Q: What does PBE0-D3(BJ) on r2SCAN+rVV10 geometries give for the reaction Si-O + HCl → Si-Cl + H-O of one molecule with one Si-O bond in low-density amorphous SiO2 network (for one 1.64 Å Si–O bond selected for low product energy, attacked Si coordinated by 4 O, leaving O by 2 Si, Si–O–Si angle 134°) (remark: not checked against measurements; the glass is a bond-switching model)?
A: The energy of the molecule beside the bond before it reacts (relative to the free gas and the empty glass) is -0.31 eV.

Task: estimate the r2SCAN+rVV10 result for the reaction In-O + H2 → In-H + H-O of one molecule with one In-O bond in amorphous In2O3 network (attack at In 5-fold coordinated by O, leaving O 3-fold coordinated by In at 100° and 141° to the reacting bond, one 2.05 Å bond chosen for low product energy) (remark: not checked against measurements; a learned potential made the glass; the search is unsure in glasses with a metal).
Answer: energy of the molecule beside the bond before it reacts (relative to the free gas and the empty glass) 0.74 eV

Task: estimate the rev-vdW-DF2 on r2SCAN+rVV10 geometries result for the reaction P-O + CH3OH → P-OCH3 + H-O of one molecule with one P-O bond in BPSG dielectric containing three boron and two phosphorus atoms per 14 silicon atoms (represented by Si28B6P4O75) (at a representative 1.57 Å P–O bond, attacked P coordinated by 4 O, leaving O by 1 P and 1 Si, P–O–Si angle 163°) (remark: not checked against measurements; the glass is a bond-switching model).
Answer: energy of the molecule beside the bond before it reacts (relative to the free gas and the empty glass) -0.53 eV

Q: What does r2SCAN on r2SCAN+rVV10 geometries give for the reaction Si-O + H2S → Si-SH + H-O of one molecule with one Si-O bond in amorphous carbon-doped silicon oxide (SiCOH) with a methyl/Si molar ratio of unity (represented by Si22C22O33H66) (scissile bond of 1.63 Å chosen to give a low-energy transition structure, attacked Si center bearing 3 O and 1 C, departing O 2-fold coordinated by Si with a bond angle of 132°) (remark: not checked against measurements; the glass is a bond-switching model)?
A: The energy of the molecule beside the bond before it reacts (relative to the free gas and the empty glass) is -0.13 eV.

Task: estimate the r2SCAN on r2SCAN+rVV10 geometries result for the reaction S-S + NH3 → S-NH2 + H-S of one molecule with one S-S bond in amorphous GeS2 (at one 2.02 Å bond picked as typical, with the attacked S bonded to 1 S and 1 Ge, and the leaving S to 1 S and 1 Ge at an angle of 105° to the bond) (remark: not checked against measurements; a learned potential made the glass).
Answer: energy of the molecule beside the bond before it reacts (relative to the free gas and the empty glass) -0.14 eV

Task: estimate the r2SCAN+rVV10 result for the reaction Si-H + H2S → Si-SH + H2 of one molecule with one Si-H bond in hydrogenated amorphous silicon carbide (SiC:H) with 42% H (modelled as Si40C44H60) (at one 1.51 Å bond picked as typical, with the attacked Si bonded to 1 H and 3 C, and the leaving H to 1 Si) (remark: not checked against measurements; the glass is a bond-switching model).
Answer: energy of the molecule beside the bond before it reacts (relative to the free gas and the empty glass) 0.11 eV

Q: What does PBE0-D3(BJ) on r2SCAN+rVV10 geometries give for the reaction Si-H + HBr → Si-Br + H2 of one molecule with one Si-H bond in hydrogenated amorphous silicon carbonitride (SiCN:H) with 21% H (modelled as Si46N32C26H28) (at one 1.49 Å bond picked for a low product, with the attacked Si bonded to 1 H, 2 N and 1 C, and the leaving H to 1 Si) (remark: not checked against measurements; the glass is a bond-switching model; this glass's gap and easiest reactions may be those of defects)?
A: The energy of the molecule beside the bond before it reacts (relative to the free gas and the empty glass) is -0.25 eV.